DFT results

Task: estimate the SevenNet-0 (machine-learned potential) result for NiCoSi4 in R-3m (uniaxial strain ∥ [1-100]: +1%).
Answer: energy relative to the unstrained structure 0.217 meV atom⁻¹ and uniaxial stress (tension positive) 0.519 GPa

Task: estimate the DFT-PBE result for a sheet of ordered Cd0.5Zn0.5Cl2 (both in-plane lattice constants changed by +1%).
Answer: energy relative to the unstrained structure 0.629 meV atom⁻¹ and avg. in-plane σ_2D (tension > 0) 0.430 N/m

Task: estimate the PET-OMat-S (machine-learned potential) result for Ti2NiMnO6 in R3 (shear strain of +2.25% between the [11-20] and [0001] directions).
Answer: energy relative to the unstrained structure 1.109 meV atom⁻¹ and shear stress σ_s 1.441 GPa

Q: What does rev-vdW-DF2 give for Tl2GeCl3I3 in R3m (-1.5% isotropic strain within the (0001) plane)?
A: The energy relative to the unstrained structure is 1.837 meV atom⁻¹ and the average of the two in-plane principal stresses (tension taken as positive) is -0.532 GPa.

Q: What does MACE-MPA-0 (machine-learned potential) give for Fe2Mn in P-3m1 (-1.5% isotropic strain within the (0001) plane)?
A: The energy relative to the unstrained structure is 5.208 meV atom⁻¹ and the average of the two in-plane principal stresses (tension taken as positive) is -5.194 GPa.

Q: What does MACE-MPA-0 (machine-learned potential) give for PbBa in Cmcm (+1.6% biaxial strain parallel to (001), zero out-of-plane strain)?
A: The energy relative to the unstrained structure is 3.716 meV atom⁻¹ and the average of the two in-plane principal stresses (tension taken as positive) is 0.845 GPa.

Task: estimate the PET-OMat-S (machine-learned potential) result for gamma-Zn3P2O8 in P21/c (+3% shear strain between [001] and [010]).
Answer: energy relative to the unstrained structure 1.077 meV atom⁻¹ and shear stress σ_s 0.871 GPa

Task: estimate the SevenNet-0 (machine-learned potential) result for HfZr3O8 in P-4m2 (+0.75% biaxial strain in the (001) plane).
Answer: energy relative to the unstrained structure 2.082 meV atom⁻¹ and average of the two in-plane principal stresses (tension taken as positive) 3.801 GPa